{"compound": "CaZnO2", "space_group": "No. 33", "method": "DFT (r2SCAN)", "mean Ca Bader volume [Å³]": 12.9, "mean Zn Bader volume [Å³]": 11.4, "mean O Bader volume [Å³]": 16.1}
{"compound": "Cu2CdSiTe2S2", "space_group": "No. 42", "method": "DFT (r2SCAN)", "m_h* (∥ a) [m₀]": 0.25, "hole eff. mass (b direction) [m₀]": 3.0, "c-axis hole effective mass [m₀]": 5.6}
{"compound": "MgFeSi4O10", "space_group": "No. 130", "method": "r2SCAN+U", "number of electrons in occupied 3d states per Fe atom": 6.1, "Fe 3d-band center vs. VBM (occupied states) [eV]": -3.26, "number of electrons in occupied 3p states per Si atom": 0.9, "Si 3p-band center vs. VBM (occupied states) [eV]": -6.21, "number of electrons in occupied 2p states per O atom": 5.2, "O 2p-band center vs. VBM (occupied states) [eV]": -4.22}
{"compound": "C6H18Cl4P2Si", "space_group": "No. 14", "method": "r2SCAN+rVV10", "elastic modulus c11 [GPa]": 20.4, "elastic modulus c12 [GPa]": 6.7, "elastic modulus c13 [GPa]": 7.1, "elastic modulus c22 [GPa]": 18.4, "elastic modulus c23 [GPa]": 11.1, "elastic modulus c33 [GPa]": 20.0}